DFT results

crystal	symmetry	functional	remark	highest Γ-point phonon frequency [cm-1]
ZnCu6Au5	Immm	PET-OMAD-S (machine-learned potential)	without LO-TO splitting	202
NiCoFe2	Pmmm	EAM (force field)	without LO-TO splitting	297
GaZr2C	R3m	PBEsol	without LO-TO splitting	587
Ti4MoCo3	P4/mmm	PBEsol	without LO-TO splitting	336
SnInMg2Sr	I4mm	PET-MAD-S 1.6 (machine-learned potential)	without LO-TO splitting	232
K2TeBr4I2	C2/m	PBEsol	without LO-TO splitting	189
Zn2Ni5As	I4/mmm	PBEsol	without LO-TO splitting	268
ScZr4N4	I4/m	PET-MAD-S 1.6 (machine-learned potential)	without LO-TO splitting	555
SnInSr2	P2_1/m	PBEsol	without LO-TO splitting	144
CoTiGe2	P4/nmm	PBEsol	without LO-TO splitting	323
RuCr2V3	P4/mmm	PBEsol	without LO-TO splitting	349
In3La5	I4/mcm	PBEsol	without LO-TO splitting	139
Y3PdIn2Al3	P-62m	PBEsol	without LO-TO splitting	314
Ba3Pd2Zn4	C2/m	PBEsol	without LO-TO splitting	169
NiCo2Fe	P4mm	MEAM (force field)	without LO-TO splitting	277
ZnRhFeTa	F-43m	MACE-MPA-0 (machine-learned potential)	without LO-TO splitting	216
Al4AgNi3	R3m	SevenNet-0 (machine-learned potential)	without LO-TO splitting	316
AuHf4S8	F-43m	PET-OMat-S (machine-learned potential)	without LO-TO splitting	379
Sn2SrCs2S4	C2/m	PBEsol	without LO-TO splitting	291
PtLaSbO6	P312	MACE-MPA-0+D3(BJ) (machine-learned potential)	without LO-TO splitting	641
Pb5SSe2Te2	Imm2	MACE-MPA-0 (machine-learned potential)	without LO-TO splitting	201
InBaAs	Pnma	PET-OMat-S (machine-learned potential)	without LO-TO splitting	177
RhPdAgIn	F-43m	MACE-MPA-0 (machine-learned potential)	without LO-TO splitting	159
PtNi2F8	C2/m	PBEsol	not the ground state; without LO-TO splitting	569
Pt3Ag5	P4/mmm	EAM (force field)	without LO-TO splitting	172
GaNbZr	P4/nmm	PBEsol	without LO-TO splitting	262
CrAsSe	P2_13	MACE-MPA-0 (machine-learned potential)	without LO-TO splitting	214
Bi2ZnLa6	P-62m	PBEsol	without LO-TO splitting	174
ZnAg2Sr	R-3m	PBEsol	without LO-TO splitting	174
WFePt2	I4/mmm	MACE-MPA-0 (machine-learned potential)	without LO-TO splitting	208
RuIr3Co	C2/m	SevenNet-0 (machine-learned potential)	without LO-TO splitting	226
ZrHf2SiC4	P3m1	PBEsol	without LO-TO splitting	812